DFT results

Compound	Method	Remark	C-H distance in the transition state (breaking bond) [Å]	H-O distance in the transition state (forming bond) [Å]	Magnitude of the transition state's imaginary frequency (rigid slab) [cm-1]	Net Bader charge on the adsorbate in the transition state [e]	Zero-point correction to the forward barrier [eV]
CH3NC(CH3)O + O → CH3NC(CH2)O + OH reaction with all species adsorbed on Ru(10-11)	rev-vdW-DF2	the barrier may be too low, as DFT didn't follow the whole path	1.53	1.14	791	-1.36	-0.12